DFT results

| formula | theory | remark | thermodynamic threshold (T = 0 K) [eV] |
|---|---|---|---|
| gas-phase DEA reaction NiFCl + e⁻ → NiF⁻ + Cl | CCSD(T)//ωB97X-D3(BJ) | not checked against measurements; a ground state's spin is unsure; an electronic state is unsure | 2.79 |
| gas-phase dissociative ionization e⁻ + SnEtCl3 → SnCl3 + C2H5⁺ + 2 e⁻ | r2SCAN-D4//ωB97X-D3(BJ) | not checked against measurements | 10.74 |
| e + AuCl3 → Cl + AuCl2+ + 2e (dissociative ionization, gas phase) | r2SCAN-D4//ωB97X-D3(BJ) | not checked against measurements; a ground state's spin is unsure | 11.77 |
| the gas-phase ion-pair formation e⁻ + SiMe2(OEt) → SiMe(OEt)⁺ + CH3⁻ + e⁻ | PBE0-D3(BJ)//ωB97X-D3(BJ) | not checked against measurements | 10.05 |